Simulation summary

Compound  Symmetry  System  Theory  Result
LuThAl6  P-6m2  (11-20) surface, 15.7 Å film  GGA-PBEsol  near-Fermi-level density of states (DOS, window half-width ≈ 0.2 eV) 0.470 states/eV per atom
HfVS4  C2/m  2D sheet, number of layers: 2  GGA-PBEsol  near-Fermi-level density of states (DOS, window half-width ≈ 0.2 eV) 0.471 states/eV per atom; spin polarization ratio near the Fermi energy 83.76 %; max. atomic spin moment m_s 0.981 μ_B
Rb2SbCl6(111)  Fm-3m  17.5 Å slab  r2SCAN+rVV10  near-Fermi-level density of states (DOS, window half-width ≈ 0.2 eV) 0.364 states/eV per atom
CsCl-type FeAl(110)  -  8.0 Å slab  GGA-PBE  near-Fermi-level density of states (DOS, window half-width ≈ 0.2 eV) 0.903 states/eV per atom; spin polarization ratio near the Fermi energy -56.24 %; max. atomic spin moment m_s 2.161 μ_B